First-principles data

Compound, Symmetry, Method, Result
CuPt2Se4, Fd-3m, DFT (r2SCAN), mean Bader basin volume (Cu) 16.2 Å³; mean Bader basin volume (Pt) 17.8 Å³; mean Bader basin volume (Se) 23.0 Å³
Fe8Ti3Y, No. 160, DFT (r2SCAN), mean Bader basin volume (Y) 13.9 Å³; mean Bader basin volume (Ti) 11.6 Å³; mean Bader basin volume (Fe) 15.2 Å³
Mg3Ba2F10, No. 12, DFT (r2SCAN), mean Bader basin volume (Ba) 22.6 Å³; mean Bader basin volume (Mg) 4.4 Å³; mean Bader basin volume (F) 13.9 Å³
MnHf4N2, No. 63, DFT (r2SCAN), mean Bader basin volume (Hf) 14.3 Å³; mean Bader basin volume (Mn) 21.3 Å³; mean Bader basin volume (N) 12.3 Å³